DFT results

Q: What does harmonic transition-state theory on RPBE//rev-vdW-DF2 give for boron-assisted abstraction MoO₂Cl₂* + B* → MoO₂Cl* + BCl* on Mo(110) precovered with 23.2 B per nm² (slab cell with a surface area of 1.12 nm²) (remark: the barrier may be far too high, as the path may not begin at the reactant's lowest pose; may be too fast, as any rise to the separated fragments isn't counted)?
A: The log10 of the forward rate constant in s⁻¹ at 200 °C, per site at unit coverages is -0.3, the log10 of the forward rate constant in s⁻¹ at 300 °C, per site at unit coverages is 2.0 and the log10 of the forward rate constant in s⁻¹ at 400 °C, per site at unit coverages is 3.5.